## Ni₅Al₃ (space group Cmmm, no. 65), V_Al center, site of multiplicity 4 and symmetry m2m, with the a axis shorter than b
r²SCAN results
ΔV_rel, 128-site supercell: -6.1 Å^3

## beta-Ga₂O₃, Os_Ga center, in its lowest form at each charge
HSE results
remark: not checked against measurements
ΔV_rel (q = +2, EF = EV): 3.8 Å^3
relaxation volume of the defect with charge +2, electron chemical potential at the CBM: 18.7 Å^3

## GaAs, V_Ga center, in its lowest form at each charge
r²SCAN results
ΔV_rel (q = -2, EF = EV): -13.9 Å^3
relaxation volume of the defect with charge -2, electron chemical potential at the CBM: -49.3 Å^3
dE_f/dε_∥ ((001) biaxial strain, tension positive, charge state -2, EF = E_VBM): 72 meV/%
strain derivative of the defect formation energy for uniaxial stress along [110] (tensile strain positive), charge state -2, EF at the VBM, minimum over defect orientations: 14 meV/%
upper limit over orientations of the formation energy vs. tensile strain slope, uniaxial stress along [110], charge -2, Fermi energy at the valence band edge: 56 meV/%

## beta-Si₃N₄, Hg_Si center, in its lowest form at each charge
r²SCAN results
remark: not checked against measurements
V_rel (q = 0): 15.9 Å^3

## monoclinic ZrO₂, Pt_Zr center, in its lowest form at each charge
r²SCAN results
remark: not checked against measurements
V_rel (q = 0): 0.1 Å^3
formation energy sensitivity to equibiaxial tensile strain in the (001) plane for the defect with charge 0, ∂E_form/∂ε: 86 meV/%
strain coefficient of the formation energy for uniaxial stress along [100], tension positive, charge state q = 0: -14 meV/%

## ferroelectric orthorhombic HfO₂, Ti_Hf–N_O, in its lowest form at each charge
DD-r²SCAN results
remark: not checked against measurements
ΔV_rel (q = +3, EF = EV): 0.8 Å^3
relaxation volume of the defect with charge +3, electron chemical potential at the CBM: 6.2 Å^3
dE_f/dε_∥ ((001) biaxial strain, tension positive, charge state +3, EF = E_VBM): 0 meV/%
strain coefficient of the formation energy for uniaxial stress along [100], tension positive, charge state q = +3, EF = VBM: -17 meV/%

## WC-type TaN, Cr_Ta center
GGA-PBEsol results
remark: not checked against measurements
relaxation volume ΔV_rel: -4.8 Å^3
biaxial strain coefficient of the formation energy, (001) plane, tensile strain positive: 130 meV/%
dE_f/dε (uniaxial stress ∥ [100], tensile ε > 0): 46 meV/%

## 4H-SiC (space group P6₃mc, no. 186), P_C–B_C, in its lowest form at each charge
r²SCAN results
remark: not checked against measurements
ΔV_rel (q = +1, EF = EV): 16.2 Å^3
relaxation volume of the defect with charge +1, electron chemical potential at the CBM: 16.5 Å^3
dE_f/dε_∥ ((001) biaxial strain, tension positive, charge state +1, EF = E_VBM): -404 meV/%
strain derivative of the defect formation energy for uniaxial stress along [100] (tensile strain positive), charge state +1, EF at the VBM, minimum over defect orientations: -204 meV/%
upper limit over orientations of the formation energy vs. tensile strain slope, uniaxial stress along [100], charge +1, Fermi energy at the valence band edge: -91 meV/%

## zinc-blende SiGe, Taᵢ center, an ordered alloy, in the lowest form on its migration path
GGA-PBEsol results
remark: not checked against measurements
ΔV_rel (q = +1, EF = EV): 10.4 Å^3
relaxation volume of the defect with charge +1, electron chemical potential at the CBM: 7.3 Å^3

## MgO, B_Mg–B_Mg, in its lowest form at each charge
r²SCAN results
remark: not checked against measurements
V_rel (q = 0): 2.9 Å^3
minimum dE_f/dε over defect orientations for biaxial tensile strain in the (001) plane, charge state 0: -48 meV/%
(dE_f/dε_∥)_max over orientations, (001) biaxial strain, tension positive, q = 0: -38 meV/%
rate of change of the formation energy with uniaxial-stress tensile strain along [110], q = 0, lowest value over orientations: -120 meV/%
strain sensitivity of the defect formation energy under [110] uniaxial tensile stress, signed maximum over orientations (q = 0): 84 meV/%

## TaSi₂ (space group P6₂22, no. 180), Oᵢ center
r²SCAN results
ΔV_rel, 243-site supercell: 8.2 Å^3
distance from the point-defect atom to the closest silicon atom: 1.68 Å
Bader charge on the O point-defect atom: -1.76 e

## cubic BAs (space group F-43m), interstitial H, in its lowest form at each charge
HSE results
remark: not checked against measurements
ΔV_rel (q = +1, EF = EV): 7.6 Å^3
relaxation volume of the defect with charge +1, electron chemical potential at the CBM: 6.5 Å^3
lower bound over defect orientations of the formation energy change per unit tensile biaxial strain in the (001) plane, charge +1, Fermi level at VBM: -110 meV/%
biaxial strain coefficient of the defect formation energy ((001) plane, tensile positive), highest value over all orientations, charge state +1, Fermi energy at the valence-band edge: -103 meV/%
strain derivative of the defect formation energy for uniaxial stress along [110] (tensile strain positive), charge state +1, EF at the VBM, minimum over defect orientations: -82 meV/%
upper limit over orientations of the formation energy vs. tensile strain slope, uniaxial stress along [110], charge +1, Fermi energy at the valence band edge: -25 meV/%